Calculated properties

vdW-DF2 gives HfSn2PtSe8 (hafnium tin platinum selenide) (P2/m, no. 10) an enthalpy of formation of -0.52 eV/atom. HSE06 gives InAl5PSb5 (P3m1) (on the lattice of InGa5PSb5) a computed minimum direct energy gap of 0.413 eV. PBEsol predicts that HfK2O6Po (Fm-3m, no. 225) has a bulk modulus B0 of 147 GPa. SevenNet-0 (machine-learned potential) predicts that the V-Rh compound V7Rh6 (R-3m, no. 166) has an enthalpy of formation of -0.21 eV/atom. PBEsol+D3 predicts that C2H4As4 (Cc, no. 9) (remark: doubtful: it includes the strain energy of another functional's geometry) has an enthalpy of formation of 0.13 eV/atom. GW (G₀W₀@r2SCAN) gives Pb7SSe5Te (R3m, no. 160) a computed minimum direct energy gap of 0.734 eV. HSE06 predicts that AuTlI4 (gold thallium iodide) (C2/m, no. 12) (remark: doubtful) has a directionally averaged hole effective mass (harmonic mean) of 1.451 m₀. PBEsol gives the Fe-Sn compound Fe3Sn4 (C2/m, no. 12) an enthalpy of formation of -0.02 eV/atom. r²SCAN gives BaBe2ZnB2O6F2 (P-3) a computed energy gap of 5.95 eV. HSE06 predicts that the Ba-Ir compound BaIr (R-3m, no. 166) (remark: doubtful: it includes the strain energy of another functional's geometry) has an enthalpy of formation of -0.23 eV/atom. TPSS gives the Pt-Au compound PtAu (R-3m, no. 166) an enthalpy of formation of 0.02 eV/atom. SevenNet-l3i5 (machine-learned potential) predicts that NaLaHf2O6 (P4/mmm) has a volume of 13.8 A^3/atom.